Calculated properties

Crystal  System  Functional  Remark  Result
conversion of the ring species cyclo[CH(CH₂CH₃)CH₂CH₂CH₂CH₂]* to cyclo[C(CH₂CH₃)CH₂CH₂CH₂CH₂]* with release of H* onto Rh(111)  -  harmonic transition-state theory on rev-vdW-DF2  this method missed its lab check on barriers  log10 of the forward rate coefficient in s⁻¹ at 200 °C 4.7; log10 of the forward rate coefficient in s⁻¹ at 300 °C 6.1; log10 of the forward rate coefficient in s⁻¹ at 400 °C 7.0; 300 °C reverse rate constant per site at unit coverages, log10(k/s⁻¹) 7.0; log10 of the reactive sticking probability at 300 °C -3.0
reaction MoO2(acac)2* → MoO(acac)2* + O* on Mo(110) precovered with 3.4 C2H5 per nm²  1.75 nm² cell, acac: acetylacetonate  harmonic transition-state theory on optB88-vdW//rev-vdW-DF2  the same calculation in rev-vdW-DF2 missed its lab check on clean surfaces' barriers; may be too fast, as any rise to the separated fragments isn't counted  log10 of the forward rate coefficient in s⁻¹ at 200 °C 6.0; log10 of the forward rate coefficient in s⁻¹ at 300 °C 7.2; log10 of the forward rate coefficient in s⁻¹ at 400 °C 8.1; log10 of the unblocked reaction probability per gas-surface encounter at 300 °C (no blocking by the layer) 0.0
H transfer from adsorbed Si₃H₈ to the Mo/Si-terminated tetragonal MoSi₂(110) surface to give SiH₃SiH₂SiH₂* and H*  -  harmonic transition-state theory on r2SCAN+rVV10//rev-vdW-DF2  the same calculation in rev-vdW-DF2 missed its lab check on barriers; an adsorbate has partly split; it probably has a faster way to split  log10 of the forward rate coefficient in s⁻¹ at 200 °C 2.7; log10 of the forward rate coefficient in s⁻¹ at 300 °C 4.6; log10 of the forward rate coefficient in s⁻¹ at 400 °C 5.9
dissociation of adsorbed Nb(CH₂) into adsorbed Nb and adsorbed CH₂ on the Si-terminated NbSi₂(101̄2) surface  -  harmonic transition-state theory on RPBE//rev-vdW-DF2  -  log10 of the forward rate coefficient in s⁻¹ at 200 °C 4.5; log10 of the forward rate coefficient in s⁻¹ at 300 °C 6.0; log10 of the forward rate coefficient in s⁻¹ at 400 °C 7.0